Computed values

Ca2Ge (Pnma); OFR2; E_form -0.67 eV/atom
Hf₂InC MAX phase; vdW-DF-cx; E_form -0.78 eV/atom